Calculated properties

formula	space group	functional	largest spin moment on one atom [μB]
KNaGdTaO5	P4/nmm, tetragonal	EV93	6.748